Simulation summary

MS-B86bl predicts that Al2B3In3P8 in P222 ((010) plane strained biaxially by +1%) has an average volume per atom of 19.0 A^3/atom.
r²SCAN gives BaLi2O4Si in I-42m (constrained to the Li2BaGeO4 lattice) an average electron effective mass of 0.51 m₀.
PET-MAD-S 1.6 (machine-learned potential) gives CdSe5Sn4 in I4/mmm (remark: without LO-TO splitting) a highest optical phonon frequency at Γ of 173 1/cm.
GGA-PBEsol gives SrAg4 in I4/mmm (+0.8% biaxial strain in the (100) plane) an average volume per atom of 22.3 A^3/atom.